Computed values

Task: estimate the RPBE//rev-vdW-DF2 result for the reaction Ru(dmbd)(CO)3* + O* → Ru(CH3C(CH)C(CH2)CH3)(CO)3* + OH* on Ru(10-15) (dmbd: 2,3-dimethylbutadiene) (remark: only an estimate, as no saddle converged).
Answer: activation energy relative to the separately adsorbed reactants 1.96 eV

Task: estimate the RPBE//rev-vdW-DF2 result for the reaction H2* + F* → HF* + H* on Mo(110) precovered with 8.0 O per nm² (1.12 nm² cell).
Answer: activation energy relative to the separately adsorbed reactants 1.01 eV and Ea,rev (from separately adsorbed products) 0.58 eV